First-principles data

| Formula | Case | Theory | Remark | net spin population on the first reactant fragment |
|---|---|---|---|---|
| the product complex of the gas-phase abstraction Co(tmeda)Cl2 + SiH3 → Co(tmeda)Cl + SiH3Cl | triplet; tmeda: tetramethylethylenediamine | ωB97X-D3(BJ) | spin-contaminated | 2.02 |
| encounter complex in the gas-phase silyl-transfer reaction between NiCl2 and Si2H6 yielding Ni(SiH3)Cl and SiH3Cl | in the S = 1 spin state | ωB97X-D3(BJ) | - | 1.86 |
| product complex for the gas-phase ligand-exchange reaction MoOCl3 + AlI3 → MoOCl2I + AlClI2 | total electron spin 1/2 | ωB97X-D3(BJ) | - | 0.88 |
| the transition state of the gas-phase reaction HfI4 + Si(NH2)3 → HfI3 + SiI(NH2)3 | doublet path; second reactant: a molecular model of a K centre, which is a threefold Si with an unpaired electron; surface modeled: silicon nitride | ωB97X-D3(BJ) | another of the model's groups binds in the highest saddle, which may lie too low | 0.75 |